DFT results

Q: What does DFT (r2SCAN) give for Al5InGa6O18 (P1)?
A: The mean bond length at the Al site for 5-fold coordination is 1.853 Å.